r2SCAN meta-GGA predicts that the ThRh2 (10-10) surface (P63/mmc) (4.0 Å slab) has a surface energy σ of 1.56 J m-2.